DFT results

compound, space group, experiment, functional, remark, result
hexagonal beryllium telluride, P63mc, "BeTe (zinc blende, F-43m): smallest direct gap 4.1 eV (300 K, optical reflection)", DFT-HSE06, -, calculated minimum vertical gap between the valence and conduction bands 3.72 eV
Th3P4-type Th3As4 (100) surface, -, -, DFT-r2SCAN, may be polar, specific surface energy 1.1 J m-2
rhombohedral Cd1 Ge1 Pb2 Te4, R-3m, -, G0W0 with spin-orbit coupling, -, calculated energy band gap 0.5 eV
cubic O1 Sc2, Fd-3m, -, DFT-PBEsol, -, bulk elastic modulus 109 GPa